DFT results

According to PBEsol, monoclinic ScYGa2N4 (Pm) (fixed ScInGa2N4 cell) has an electron effective mass m* of 0.31 m₀.
According to LDA, tetragonal LuSi2TaO8 (I-4m2) (remark: doubtful) has a hole effective mass (harmonic mean over directions) of 2.586 m₀.
According to LDA, trigonal CdAl2HfO6 (P-3m1) (+3% (0001) biaxial strain, out-of-plane dimension fixed) has an energy relative to the unstrained structure of 22.62 meV per atom and a ⟨σ_∥⟩ (tension positive) of 10.60 GPa.
At the PBE level, GeC3 (P-4m2) shows an elastic modulus C33 of 599.2 GPa, an elastic modulus C44 of 252.7 GPa, an isotropic Poisson ratio (VRH) of 0.153, an empirically predicted hardness H_V of 34.11 GPa, a longitudinal wave velocity of the polycrystalline aggregate of 10.32 km s⁻¹ and a transverse wave speed c_T in a polycrystalline solid of 6.604 km s⁻¹.
At the optB88-vdW level, tetragonal Pb2HfNbO6 (P4/mmm) (P4/mmm ordering, 67% unlike pairs) shows a DOS within ~0.4 eV of E_F of 0.405 states/eV per atom.
At the PBE+D3 level, orthorhombic NaGe3P3 (Pmc2_1) (-3% (001) biaxial strain, out-of-plane dimension fixed) (remark: doubtful) shows a hole effective mass (harmonic mean over directions) of 0.596 m₀.
At the HSEsol level, a sheet of Mo3WSe8 (remark: doubtful: the gap is so narrow that the bands may be crossed or inverted) shows a computed energy gap of 0.06 eV.
According to SevenNet-0 (machine-learned potential), orthorhombic YCuOTe (Pmm2) (remark: without LO-TO splitting) has a highest-frequency Γ mode without LO–TO splitting of 368 cm^-1.